DFT results

Formula; Symmetry; System; Theory; Remark; Largest orbital moment on one atom, in size [μB]
YGaAl₆N₈; P-42m; neutral aluminum vacancy (V_Al) (site 1 of 3), 32-atom host supercell; PBEsol+SOC; -; 0.000
TiBr₂; -; vanadium-on-titanium substitution in a sheet, with 25% vanadium; PBEsol+SOC; -; 0.003
Rb2LiCrI6; P-3m1; (10-10) surface, 6.8 Å film; r2SCAN+SOC; doubtful: differences from other cells or methods may come from unequal k-meshes, smearings or other settings; 0.053
Ti₃In(110); Fm-3m; thickness t = 9.3 Å; PBEsol+SOC; -; 0.013
Pu2Pd2In; P4/mbm; (100) surface, 3.7 Å film; PBEsol+SOC; "not the ground state; doubtful: the cells may be in different spin or electronic states, so their differences needn't come from the stated change"; 2.941